{"formula": "Th2Fe3Si4", "sg": "Cmcm, orthorhombic", "xc": "DFT (r2SCAN)", "crystallographic density D_x [g/cm³]": 8.21, "formation energy with respect to competing phases [meV atom⁻¹]": 6, "cohesive energy (E_coh) [eV atom⁻¹]": 5.52, "total DOS at the Fermi energy [per eV per atom]": 0.53}
{"formula": "HfTi4Mn2", "sg": "R-3m, rhombohedral", "xc": "DFT (r2SCAN)", "crystallographic density D_x [g/cm³]": 7.19, "formation energy with respect to competing phases [meV atom⁻¹]": 64, "cohesive energy (E_coh) [eV atom⁻¹]": 4.53, "total DOS at the Fermi energy [per eV per atom]": 0.75}
{"formula": "D019 Fe3Sn", "sg": "P63/mmc", "xc": "DFT (r2SCAN)", "crystallographic density D_x [g/cm³]": 8.39, "formation energy with respect to competing phases [meV atom⁻¹]": 68, "cohesive energy (E_coh) [eV atom⁻¹]": 4.23, "total DOS at the Fermi energy [per eV per atom]": 0.55}
{"formula": "Fe3Cu2ZnAl4", "sg": "Pmmm, orthorhombic", "xc": "DFT (r2SCAN)", "crystallographic density D_x [g/cm³]": 6.29, "formation energy with respect to competing phases [meV atom⁻¹]": 40, "cohesive energy (E_coh) [eV atom⁻¹]": 3.95, "total DOS at the Fermi energy [per eV per atom]": 0.40}
{"formula": "Ti2Se", "sg": "Pnma", "xc": "DFT (r2SCAN)", "crystallographic density D_x [g/cm³]": 5.96, "formation energy with respect to competing phases [meV atom⁻¹]": 6, "cohesive energy (E_coh) [eV atom⁻¹]": 4.89, "total DOS at the Fermi energy [per eV per atom]": 0.70}
{"formula": "TaWOs4Al2", "sg": "P4/mmm", "xc": "DFT (r2SCAN)", "crystallographic density D_x [g/cm³]": 16.82, "formation energy with respect to competing phases [meV atom⁻¹]": 46, "cohesive energy (E_coh) [eV atom⁻¹]": 7.37, "total DOS at the Fermi energy [per eV per atom]": 0.38}
{"formula": "NiPd2Zn", "sg": "I4/mmm, tetragonal", "xc": "DFT (r2SCAN)", "crystallographic density D_x [g/cm³]": 10.41, "formation energy with respect to competing phases [meV atom⁻¹]": 77, "cohesive energy (E_coh) [eV atom⁻¹]": 3.86, "total DOS at the Fermi energy [per eV per atom]": 0.94}
{"formula": "Ca2NiPdNH", "sg": "Pmmm", "xc": "DFT (r2SCAN)", "crystallographic density D_x [g/cm³]": 4.80, "cohesive energy (E_coh) [eV atom⁻¹]": 4.03, "total DOS at the Fermi energy [per eV per atom]": 0.28}
{"formula": "K3Mg2Mn4Zn6P9", "sg": "C2/m", "xc": "DFT (r2SCAN)", "crystallographic density D_x [g/cm³]": 3.55, "formation energy with respect to competing phases [meV atom⁻¹]": 84, "cohesive energy (E_coh) [eV atom⁻¹]": 2.91}
{"formula": "FeHgSn2", "sg": "P1, triclinic", "xc": "DFT (r2SCAN)", "crystallographic density D_x [g/cm³]": 7.49, "formation energy with respect to competing phases [meV atom⁻¹]": 46, "cohesive energy (E_coh) [eV atom⁻¹]": 2.87}
{"formula": "YMoN2", "sg": "P4/mmm, tetragonal", "xc": "DFT (r2SCAN)", "crystallographic density D_x [g/cm³]": 6.89, "cohesive energy (E_coh) [eV atom⁻¹]": 6.03, "total DOS at the Fermi energy [per eV per atom]": 0.329}
{"formula": "Al2B5", "sg": "C2/m, monoclinic", "xc": "DFT (r2SCAN)", "crystallographic density D_x [g/cm³]": 2.88, "formation energy with respect to competing phases [meV atom⁻¹]": 30, "cohesive energy (E_coh) [eV atom⁻¹]": 5.48, "total DOS at the Fermi energy [per eV per atom]": 0.14}